According to HSE06-D3(BJ)//r2SCAN+rVV10, the reaction SiH2(NHtBu)2 → SiH2(NHtBu)* + NHtBu* (dissociative adsorption) on bare silicon (100) surface with p(2×2) buckled dimers (1.18 nm² surface cell) (remark: its k-points omit Γ, so the gap may be too wide) has a calculated thin-slab Eg including surface states prior to reaction of 0.80 eV, an E_HOMO (slab, vs. vacuum, before reaction) of -5.50 eV, a lowest unoccupied orbital energy of the unreacted slab on the vacuum scale of -4.70 eV and a calculated post-reaction bandgap of the thin slab with surface states included and the products still adsorbed of 0.96 eV.
According to r2SCAN+rVV10, a free-standing (011) film of 8 cation layers cut from polar orthorhombic (Pca21) Hf0.5Zr0.5O2 (polar axis c, Hf and Zr in alternate planes, with 2 × (F⁻ added on the positive face and O replaced by F on the negative face) per 37 Å² cell) (remark: not checked against measurements; includes the effect of the field from its faces' net charge; it may have no barrier to the lower form; only metastable) has a surface excess energy per unit area, averaged over the top and bottom surfaces and referenced to the crystal and free HF and H2O at 0 K of 0.850 J/m2, a ΔE vs. bulk m-phase (P21/c) and free HF and H2O at 0 K of 287.3 meV per cation and a ΔE above the lowest-energy configuration found for the same film of 20 meV per cation.
According to hybrid DFT (HSE06), the Ge_Si-Al_Si complex in alpha-quartz SiO2 in P3221, No. 154 (M_tot = 2 μ_B at q = +1, M_tot = 1 μ_B at q = 0, metastable state at q = +1) (remark: the pair isn't bound at some charges; such energies were too low in their lab check) has a photon energy of vertical emission on electron capture at charge +1, if radiative of 6.77 eV and a vertical optical ionization energy, hole to the valence band, initial charge state +1 of 1.06 eV.
According to hybrid DFT (HSE06), Ar_i in monoclinic As2Se3 in P21/c, No. 14 (μi = μi(pure element) for every species) (remark: a lower state may be missing; not checked against measurements) has an energy of defect formation with the Fermi level at the gap centre of 2.08 eV, a lowest-formation-energy charge state at midgap of 0.00 e, a formation energy (charge 0, Fermi level at VBM) of 2.08 eV and a formation energy (charge -2, Fermi level at VBM) of 5.50 eV.
At the DFT (r2SCAN) level, a Ga atom (bonded to 5 O; to 4 O without the defect; 2.71 Å from the defect) at interstitial H (charge -1; as a hydroxyl; nearest metals Zn at 2.4 Å, Ga at 2.6 Å, Zn at 2.6 Å, Ga at 2.7 Å and Zn at 2.8 Å) in amorphous In-Ga-Zn oxide (In:Ga:Zn = 1:1:4) (remark: such values missed their lab check; a learned potential made the glass; the structure isn't a minimum in HSE06; it may ionize in a larger cell; metals trap two of the electrons, and in HSE06 such forms are almost never as stable as charge +1; includes a lasting rearrangement of the glass; the sign means little, as η is near 1) shows a NQCC C_Q for Ga-71 of 19.1 MHz and an electric-field-gradient (EFG) asymmetry η of 0.99.
According to hybrid DFT (HSE06), a Si vacancy near the interface of Si3N4 on Si(111) (3.7 Å into the Si from interface 1, at a site bonded to 4 Si) (remark: one site in one model; one charge is only metastable; the defect moves or rebonds away from this site; this method missed its lab check; includes rebonding) has an E − Ev of Si for the vertical +1 → 0 transition of 0.76 eV, a reorganization energy in the final charge state, q = +1 → 0 of 1.50 eV and a mass-weighted displacement ΔQ between charge states +1 and 0 of 4.8 amu^½ Å.
At the DFT (r2SCAN) level, an O atom (bonded to 1 In and 2 Ga at 1.88 to 2.07 Å) in amorphous In-Ga oxide (In:Ga = 1:5) (defect-free, quenched sample 5) (remark: such values missed their lab check; a learned potential made the glass) shows a C_Q(¹⁷O) of 5.32 MHz and an electric-field-gradient (EFG) asymmetry η of 0.27.
At the PBEsol ΔSCF on r2SCAN+rVV10 geometries level, a C atom (in C5H5; bonded to H and 2 C; one of 4 alike) of the adsorbed product of the step RuCp2 → Ru(C5H5)* + C5H5* on pristine aluminum (111) substrate (surface concentration Γ = 0.91 nm⁻²) (remark: its lab check passed, but had no case like this; the product may have lower forms) shows an EB(C 1s) (EF = 0, calibrated to one experimental line) of 284.25 eV.